Calculated properties

Q: What does r²SCAN+rVV10 give for BaIn2ZrCl8 (P2/m, #10)?
A: The density of states effective mass of holes is 1.3 m₀, the effective density of states at the valence band edge at 300 K is 3.5e+19 per cm³ and the valence-band separation Ev1 − Ev2 is 0.37 eV.

Task: estimate the r²SCAN result for La4CoAg (P2_1/m, #11).
Answer: mean Bader atomic volume of lanthanum 29.3 Å³, mean Bader atomic volume of cobalt 25.3 Å³ and mean Bader atomic volume of silver 35.2 Å³